| compound | system | theory | Wiberg bond order between the central Si and the leaving C | q_IAO(central Si) [e] | IAO-derived partial atomic charge on the C being displaced [e] |
|---|---|---|---|---|---|
| second transition state in the aqueous cleavage of the Si-C bond of Si(OH)F2-CH3 (a cluster model of a low-k organosilicate) by HF | 3 further explicit waters, etchant at 1 mol/L, associative path; at this point: Si-C breaks and 2 H transfers | ωB97M-V/SMD//B3LYP-D4 | 0.44 | 1.98 | -0.88 |
| the second transition state in the aqueous cleavage of the Si-C bond of Si(OH)3-CH(SiH3)2 (a cluster model of SiC or SiCO) by HF2⁻ | 3 further explicit waters, etchant at 1 mol/L, associative path; at this point: Si-C breaks and H transfer | ωB97M-V/SMD//B3LYP-D4 | 0.13 | 1.95 | -1.38 |